Task: estimate the harmonic transition-state theory on r2SCAN+rVV10//rev-vdW-DF2 result for the reaction MoHCp(CO)3* → MoH(cyclo[CCHCHCHCH])(CO)3* + H* on Mo(110) precovered with 9.1 CO per nm² (1.75 nm² cell) (remark: the same calculation in rev-vdW-DF2 missed its lab check on clean surfaces' barriers; the barrier may be too high, as the path starts above the reactants' lowest state; a lower path, on which other bonds change too, may exist; may be too fast, as any rise to the separated fragments isn't counted).
Answer: log10 of the forward rate constant in s⁻¹ (200 °C) -17.4, log10 of the forward rate constant in s⁻¹ (300 °C) -12.0 and log10 of the forward rate constant in s⁻¹ (400 °C) -8.1

Task: estimate the harmonic transition-state theory on rev-vdW-DF2 result for the reaction SiHCl3* → SiCl3* + H* on Ni/Si-terminated NiSi(111) precovered with 1.7 CH2CHCH2 per nm² (1.16 nm² cell) (remark: this method missed its lab check on clean surfaces' barriers; may be too fast, as any rise to the separated fragments isn't counted).
Answer: log10 of the forward rate constant in s⁻¹ (200 °C) 10.3, log10 of the forward rate constant in s⁻¹ (300 °C) 10.6 and log10 of the forward rate constant in s⁻¹ (400 °C) 10.8

Q: What does harmonic transition-state theory on r2SCAN+rVV10//rev-vdW-DF2 give for the reaction of adsorbed RuF5 with adsorbed B to give adsorbed RuF4 and adsorbed BF on Ru(0001) pre-covered with 23.6 B atoms per nm² (lateral cell area: 1.02 nm²) (remark: the same calculation in rev-vdW-DF2 missed its lab check on clean surfaces' barriers; the surface itself rearranges; the layer rearranges into a higher form than its reference, and a lower one may exist; an adsorbed state may be short-lived; it may split as it lands; the layer has a lower arrangement that the search missed; the search may have missed a lower arrangement of the layer; only an estimate, as no saddle converged; may be too fast, as any rise to the separated fragments isn't counted)?
A: The log10 of the forward rate constant in s⁻¹ (200 °C, per site at unit coverages) is 13.0, the log10 of the forward rate constant in s⁻¹ (300 °C, per site at unit coverages) is 13.1 and the log10 of the forward rate constant in s⁻¹ (400 °C, per site at unit coverages) is 13.1.

Task: estimate the harmonic transition-state theory on r2SCAN+rVV10//rev-vdW-DF2 result for the reaction CH2C(CH)O* → CH2C(C)O* + H* on Al/Cu-terminated η2-CuAl(001) (axes b < c < a) (remark: the same calculation in rev-vdW-DF2 missed its lab check on barriers).
Answer: log10 of the forward rate constant in s⁻¹ (200 °C) -0.8, log10 of the forward rate constant in s⁻¹ (300 °C) 1.7, log10 of the forward rate constant in s⁻¹ (400 °C) 3.4 and log10 of the backward rate constant in s⁻¹ (300 °C, per site at unit coverages) 5.9

Task: estimate the harmonic transition-state theory on RPBE//rev-vdW-DF2 result for SiI2N(CH3)2* → SiIN(CH3)2* + I* on the Sc/Si-terminated ScSi(010) surface (lattice constants c < a < b) (remark: the saddle is mainly another motion than the bond's breaking; a reactant or product has no intact minimum).
Answer: log10 of the forward rate constant in s⁻¹ (200 °C) 11.5, log10 of the forward rate constant in s⁻¹ (300 °C) 11.6 and log10 of the forward rate constant in s⁻¹ (400 °C) 11.7

Q: What does harmonic transition-state theory on r2SCAN+rVV10//rev-vdW-DF2 give for NiCl2* + H* → NiCl* + HCl* on Al/Ni-terminated NiAl(110) with 12.8 H·nm⁻² preadsorbed (lateral cell area: 0.94 nm²) (remark: the same calculation in rev-vdW-DF2 missed its lab check on clean surfaces' barriers; the layer rearranges into a higher form than its reference, and a lower one may exist)?
A: The log10 of the forward rate constant in s⁻¹ (200 °C, per site at unit coverages) is 2.0, the log10 of the forward rate constant in s⁻¹ (300 °C, per site at unit coverages) is 4.3, the log10 of the forward rate constant in s⁻¹ (400 °C, per site at unit coverages) is 5.8 and the log10 of the backward rate constant in s⁻¹ (300 °C, per site at unit coverages) is 10.0.

Q: What does harmonic transition-state theory on r2SCAN+rVV10//rev-vdW-DF2 give for surface SiH3N(CH3)2 splitting into N(CH3)2 and SiH3, all adsorbed, on Ru/Si-terminated CsCl-type RuSi(110) precovered with 14.4 Si per nm² (lateral cell area: 0.97 nm²) (remark: the same calculation in rev-vdW-DF2 missed its lab check on clean surfaces' barriers)?
A: The log10 of the forward rate constant in s⁻¹ (200 °C) is 6.7, the log10 of the forward rate constant in s⁻¹ (300 °C) is 7.6, the log10 of the forward rate constant in s⁻¹ (400 °C) is 8.2 and the log10 of the reaction probability per collision from the gas (300 °C) is -4.2.

Q: What does harmonic transition-state theory on RPBE//rev-vdW-DF2 give for the reaction N2O* → NO* + N* on Ir(111) precovered with 2.9 CH2CHCH2 per nm² (1.03 nm² cell) (remark: the barrier may be far too high, as the path may not begin at the reactant's lowest pose; the reactant is unbound in this method, so this means little)?
A: The log10 of the forward rate constant in s⁻¹ (200 °C) is 3.7, the log10 of the forward rate constant in s⁻¹ (300 °C) is 5.3 and the log10 of the forward rate constant in s⁻¹ (400 °C) is 6.4.

Q: What does harmonic transition-state theory on r2SCAN+rVV10//rev-vdW-DF2 give for the reaction Sc(MeCp)3* → Sc(MeCp)2* + (MeCp)* on Al/Sc-terminated Al3Sc(111) precovered with 3.4 C2H5 per nm² (lateral cell area: 2.03 nm²) (remark: the same calculation in rev-vdW-DF2 missed its lab check on clean surfaces' barriers; the surface itself rearranges; the layer rearranges into a higher form than its reference, and a lower one may exist; the barrier may be too high, as the path starts above the reactants' lowest state; only an estimate, as no saddle converged; may be too fast, as any rise to the separated fragments isn't counted)?
A: The log10 of the forward rate constant in s⁻¹ (200 °C) is -1.7, the log10 of the forward rate constant in s⁻¹ (300 °C) is 0.8 and the log10 of the forward rate constant in s⁻¹ (400 °C) is 2.5.

Task: estimate the harmonic transition-state theory on rev-vdW-DF2 result for CH3 ligand loss (Al(Me-amd)(CH3)* → Al(Me-amd)* + CH3*) on RuAl(110) with mixed Al/Ru termination (Me-amd: N,N'-dimethylacetamidinate) (remark: this method missed its lab check on barriers).
Answer: log10 of the forward rate constant in s⁻¹ (200 °C) 11.8, log10 of the forward rate constant in s⁻¹ (300 °C) 11.9, log10 of the forward rate constant in s⁻¹ (400 °C) 12.1 and log10 of the backward rate constant in s⁻¹ (300 °C, per site at unit coverages) 11.4

Q: What does harmonic transition-state theory on r2SCAN+rVV10//rev-vdW-DF2 give for the step MoCl4* + SiI3* → MoCl3* + SiClI3* on the Si-terminated (10-11) facet of hexagonal MoSi2 (remark: the same calculation in rev-vdW-DF2 missed its lab check on barriers; the surface itself rearranges; an adsorbate has partly split; a lower path, on which other bonds change too, may exist)?
A: The log10 of the forward rate constant in s⁻¹ (200 °C, per site at unit coverages) is -6.5, the log10 of the forward rate constant in s⁻¹ (300 °C, per site at unit coverages) is -3.2 and the log10 of the forward rate constant in s⁻¹ (400 °C, per site at unit coverages) is -0.8.

Q: What does harmonic transition-state theory on r2SCAN+rVV10//rev-vdW-DF2 give for the reaction H2O* + O* → 2 OH* on Hf/N-terminated HfN(100) (remark: the same calculation in rev-vdW-DF2 missed its lab check on barriers)?
A: The log10 of the forward rate constant in s⁻¹ (200 °C, per site at unit coverages) is 9.5, the log10 of the forward rate constant in s⁻¹ (300 °C, per site at unit coverages) is 10.0, the log10 of the forward rate constant in s⁻¹ (400 °C, per site at unit coverages) is 10.3 and the log10 of the backward rate constant in s⁻¹ (300 °C, per site at unit coverages) is -5.5.

Task: estimate the harmonic transition-state theory on optB88-vdW//rev-vdW-DF2 result for breakdown of SiF3CH3 already adsorbed on platinum (111) into CH3* and SiF3* (remark: the same calculation in rev-vdW-DF2 missed its lab check on barriers).
Answer: log10 of the forward rate constant in s⁻¹ (200 °C) -2.1, log10 of the forward rate constant in s⁻¹ (300 °C) 0.2, log10 of the forward rate constant in s⁻¹ (400 °C) 1.9, log10 of the backward rate constant in s⁻¹ (300 °C, per site at unit coverages) -6.1 and log10 of the reaction probability per collision from the gas (300 °C) -11.9

Task: estimate the harmonic transition-state theory on rev-vdW-DF2 result for the reaction Ni(CH2CHCH2)(Cp)* → Ni(CH2CHCH)(Cp)* + H* on Ni-terminated δ-Ni2Si(100) (axes b < a < c) precovered with 22.9 Ni per nm² (lateral cell area: 1.05 nm²) (remark: this method missed its lab check on clean surfaces' barriers; an adsorbate's ring lies on the surface, and has nearly left its metal; an adsorbed state may be short-lived; the barrier may be too high, as the path starts above the reactants' lowest state; the program warned about an electronic state; may be too fast, as any rise to the separated fragments isn't counted).
Answer: log10 of the forward rate constant in s⁻¹ (200 °C) 9.8, log10 of the forward rate constant in s⁻¹ (300 °C) 10.2 and log10 of the forward rate constant in s⁻¹ (400 °C) 10.6

Q: What does harmonic transition-state theory on RPBE//rev-vdW-DF2 give for SiHF2(ads) → SiHF(ads) + F(ads) on the Rh(100) surface (remark: only an estimate, as no saddle converged; a reactant or product has no intact minimum; further bonds break past the saddle)?
A: The log10 of the forward rate constant in s⁻¹ (200 °C) is 11.0, the log10 of the forward rate constant in s⁻¹ (300 °C) is 11.2 and the log10 of the forward rate constant in s⁻¹ (400 °C) is 11.3.

Task: estimate the harmonic transition-state theory on rev-vdW-DF2 result for the reaction H2* + Cl* → HCl* + H* on Co/Si-terminated CoSi(100) precovered with 8.5 Cl per nm² (1.17 nm² cell) (remark: this method missed its lab check on clean surfaces' barriers; the surface itself rearranges; the layer rearranges into a higher form than its reference, and a lower one may exist; the barrier may be too high, as the path starts above the reactants' lowest state).
Answer: log10 of the forward rate constant in s⁻¹ (200 °C, per site at unit coverages) 4.9, log10 of the forward rate constant in s⁻¹ (300 °C, per site at unit coverages) 6.3 and log10 of the forward rate constant in s⁻¹ (400 °C, per site at unit coverages) 7.2

Task: estimate the harmonic transition-state theory on RPBE//rev-vdW-DF2 result for the reaction Cu(P(CH3)3)(Cp)* → Cu(P(CH3)3)* + (Cp)* on Al-terminated θ-CuAl2(001) precovered with 15.9 Al per nm² (lateral cell area: 1.83 nm²) (remark: an adsorbed state may be short-lived; the saddle has no imaginary mode on a rigid slab; the saddle is mainly another motion than the bond's breaking; may be too fast, as any rise to the separated fragments isn't counted).
Answer: log10 of the forward rate constant in s⁻¹ (200 °C) 10.9, log10 of the forward rate constant in s⁻¹ (300 °C) 11.2 and log10 of the forward rate constant in s⁻¹ (400 °C) 11.4

Task: estimate the harmonic transition-state theory on r2SCAN+rVV10//rev-vdW-DF2 result for the reaction AlH3(N(CH3)3)* → AlH3* + N(CH3)3* on Al-terminated γ-TiAl(110) precovered with 7.3 Br per nm² (lateral cell area: 1.37 nm²) (remark: the same calculation in rev-vdW-DF2 missed its lab check on clean surfaces' barriers; the surface itself rearranges; the layer rearranges into a lower form than its reference; an adsorbed state may be short-lived; it may split as it lands; the layer has a lower arrangement that the search missed; the barrier may be too high, as the path starts above the reactants' lowest state; the saddle has no imaginary mode on a rigid slab; counts from the reactant's rearranged layer; the top may be too high, as its layer is in a higher form than the reactant's; may include a further rebuilding of the surface; the slab's lower magnetic state isn't used; may be too fast, as any rise to the separated fragments isn't counted).
Answer: log10 of the forward rate constant in s⁻¹ (200 °C) 0.3, log10 of the forward rate constant in s⁻¹ (300 °C) 2.6 and log10 of the forward rate constant in s⁻¹ (400 °C) 4.1

Q: What does harmonic transition-state theory on rev-vdW-DF2 give for Ta(CH3)NCl2* → TaNCl2* + CH3* on the N-terminated ε-TaN(10-11) surface (remark: this method missed its lab check on barriers; an earlier saddle may be higher)?
A: The log10 of the forward rate constant in s⁻¹ (200 °C) is 7.5, the log10 of the forward rate constant in s⁻¹ (300 °C) is 8.4, the log10 of the forward rate constant in s⁻¹ (400 °C) is 9.0 and the log10 of the backward rate constant in s⁻¹ (300 °C, per site at unit coverages) is 3.8.

Task: estimate the harmonic transition-state theory on RPBE//rev-vdW-DF2 result for SiF3CH3(ads) → SiF2CH3(ads) + F(ads) on CoSi2(110) with mixed Co/Si termination (remark: the reactant is unbound in this method, so this means little).
Answer: log10 of the forward rate constant in s⁻¹ (200 °C) -2.9, log10 of the forward rate constant in s⁻¹ (300 °C) -0.3 and log10 of the forward rate constant in s⁻¹ (400 °C) 1.5

Task: estimate the harmonic transition-state theory on optB88-vdW//rev-vdW-DF2 result for the reaction CHNH2* → CHNH* + H* on Al-terminated D023-ZrAl3(110) (remark: the same calculation in rev-vdW-DF2 missed its lab check on barriers).
Answer: log10 of the forward rate constant in s⁻¹ (200 °C) 3.9, log10 of the forward rate constant in s⁻¹ (300 °C) 5.5, log10 of the forward rate constant in s⁻¹ (400 °C) 6.6 and log10 of the backward rate constant in s⁻¹ (300 °C, per site at unit coverages) -0.7

Q: What does harmonic transition-state theory on RPBE//rev-vdW-DF2 give for CH2(ads) → CH(ads) + H(ads) on RhSi(011) (MnP structure, b < a < c), Si termination, Si precoverage 12.6 nm⁻² (lateral cell area: 1.58 nm²) (remark: the search may have missed a lower arrangement of the layer)?
A: The log10 of the forward rate constant in s⁻¹ (200 °C) is -2.3, the log10 of the forward rate constant in s⁻¹ (300 °C) is 0.4, the log10 of the forward rate constant in s⁻¹ (400 °C) is 2.3 and the log10 of the backward rate constant in s⁻¹ (300 °C, per site at unit coverages) is -3.1.

Task: estimate the harmonic transition-state theory on optB88-vdW//rev-vdW-DF2 result for SiCl2F* ⟶ SiClF* + Cl* on the Si-terminated ZrSi2(021) surface (c < a < b) (remark: the same calculation in rev-vdW-DF2 missed its lab check on barriers; the saddle has no imaginary mode on a rigid slab; the barrier may be too low, as DFT didn't follow the whole path).
Answer: log10 of the forward rate constant in s⁻¹ (200 °C) 7.6, log10 of the forward rate constant in s⁻¹ (300 °C) 8.4, log10 of the forward rate constant in s⁻¹ (400 °C) 9.0 and log10 of the backward rate constant in s⁻¹ (300 °C, per site at unit coverages) 3.6

Q: What does harmonic transition-state theory on RPBE//rev-vdW-DF2 give for the reaction Ti(N(CH3)2)2Cl2* → Ti(N(CH3)2)2Cl* + Cl* on Al-terminated Al3Ti(110) precovered with 2.9 N(CH3)2 per nm² (1.4 nm² cell) (remark: the layer rearranges into a higher form than its reference, and a lower one may exist; the barrier may be too high, as the path starts above the reactants' lowest state; the program warned about an electronic state; may be too fast, as any rise to the separated fragments isn't counted; the reactant is unbound in this method, so this means little)?
A: The log10 of the forward rate constant in s⁻¹ (200 °C) is 3.5, the log10 of the forward rate constant in s⁻¹ (300 °C) is 4.9 and the log10 of the forward rate constant in s⁻¹ (400 °C) is 5.9.

Q: What does harmonic transition-state theory on optB88-vdW//rev-vdW-DF2 give for the reaction TiCpCl3* + SiH3* → TiCpCl2* + SiH3Cl* on Si/Ti-terminated C54-TiSi2(131) (axes a < b < c) (remark: the same calculation in rev-vdW-DF2 missed its lab check on barriers; a much lower path may exist)?
A: The log10 of the forward rate constant in s⁻¹ (200 °C, per site at unit coverages) is -7.8, the log10 of the forward rate constant in s⁻¹ (300 °C, per site at unit coverages) is -4.3, the log10 of the forward rate constant in s⁻¹ (400 °C, per site at unit coverages) is -1.8 and the log10 of the backward rate constant in s⁻¹ (300 °C, per site at unit coverages) is -7.9.

Task: estimate the harmonic transition-state theory on RPBE//rev-vdW-DF2 result for the reaction Ti(cyclo[CCHCHCHCH])(Cp)* → Ti(Cp)* + cyclo[CCHCHCHCH]* on Si-terminated TiSi(210) (axes b < c < a) (remark: an adsorbate's ring lies on the surface, and has nearly left its metal).
Answer: log10 of the forward rate constant in s⁻¹ (200 °C) 9.0, log10 of the forward rate constant in s⁻¹ (300 °C) 9.6 and log10 of the forward rate constant in s⁻¹ (400 °C) 10.1

Q: What does harmonic transition-state theory on optB88-vdW//rev-vdW-DF2 give for the reaction SiCl3CH3* → SiCl2CH3* + Cl* on Si-terminated Mo5Si3(110) (remark: the same calculation in rev-vdW-DF2 missed its lab check on barriers)?
A: The log10 of the forward rate constant in s⁻¹ (200 °C) is 5.2, the log10 of the forward rate constant in s⁻¹ (300 °C) is 6.4, the log10 of the forward rate constant in s⁻¹ (400 °C) is 7.2, the log10 of the backward rate constant in s⁻¹ (300 °C, per site at unit coverages) is -3.9 and the log10 of the reaction probability per collision from the gas (300 °C) is -5.4.

Q: What does harmonic transition-state theory on rev-vdW-DF2 give for SiCl2I(ads) → SiCl2(ads) + I(ads) on Ti5Si3(0001) with mixed Si/Ti termination (remark: this method missed its lab check on barriers; the program warned about an electronic state)?
A: The log10 of the forward rate constant in s⁻¹ (200 °C) is 6.1, the log10 of the forward rate constant in s⁻¹ (300 °C) is 7.2, the log10 of the forward rate constant in s⁻¹ (400 °C) is 8.0 and the log10 of the backward rate constant in s⁻¹ (300 °C, per site at unit coverages) is -5.8.